[r2SCAN] Pt5InP (space group P4/mmm): ε″ (interband, 0.5 eV) = 11, ε″ (interband, 0.75 eV) = 22, ε″ (interband, 1 eV) = 39, ε″ (interband, 1.25 eV) = 49, ε″ (interband, 1.5 eV) = 40, ε″ (interband, 2 eV) = 28